formula  space group  system  theory  remark  result
W5NbRh2  P-4m2  -  PBEsol  -  lowest zone-centre optic mode frequency (negative when imaginary) 72.86 1/cm
rhombohedral Sb2S2Se  R-3m  at 3 GPa  HSE06+D3  -  a-axis length 3.862 angstrom; lattice parameter c 27.21 angstrom; crystallographic density Dx 5.479 g/cc; avg. NN distance rNN 2.690 angstrom; shortest S–X distance (X in the first shell) 2.632 angstrom; largest S–ligand distance in the first coordination shell 2.632 angstrom
tetragonal RuRbKSe2Cl4  I-4m2  -  r2SCAN  -  V/N 26.7 Å³/atom
rhombohedral AlBAsSb  R3m  -  PET-OMAD-S (machine-learned potential)  metallic, and in good metals electrons carry most of the heat; the lattice part leaves out scattering by electrons, so may be too high  lowest zone-centre optic mode frequency (negative when imaginary) 67.90 1/cm; κl,avg (300 K) 15.59 W m-1 K-1; phonon thermal conductivity perpendicular to the c-axis at 300 K 15.21 W m-1 K-1; lattice thermal conductivity parallel to c (300 K) 16.37 W m-1 K-1; directionally averaged lattice thermal conductivity at 300 K without isotope scattering 15.82 W m-1 K-1
tetragonal AlGaNP  P-4m2  -  PBEsol  -  computed bandgap energy 0.00 eV
orthorhombic AlWO4  Cmmm  -2% biaxial strain in the (001) plane  r2SCAN-L  -  computed bandgap energy 0.00 eV
monoclinic SiSH2  Cm  -  AFQMC  -  atomisation energy per atom 3.163 eV/atom
trigonal Rb3KSeSO6  P3m1  -  PBEsol  doubtful  harmonic average of the effective mass of holes over crystal directions 5.618 m_e
HfZrTi2N4  Cmmm  -  PBEsol  without LO-TO splitting  highest phonon wavenumber at q = 0 (without LO–TO splitting) 648 1/cm
tetragonal magnesium gallium selenide  P-42m  -  r2SCAN  doubtful  harmonic average of the effective mass of holes over crystal directions 0.839 m_e
cubic CoNbSi  F-43m  +3% uniaxial strain along [111]  PBEsol  -  energy difference ΔE with respect to the unstrained lattice 10.72 meV atom⁻¹; uniaxial stress (+ tensile, − compressive) 8.081 GPa
tetragonal Mg2Be2SeTe3  P-4m2  -  mBJ  doubtful  harmonic average of the effective mass of holes over crystal directions 0.530 m_e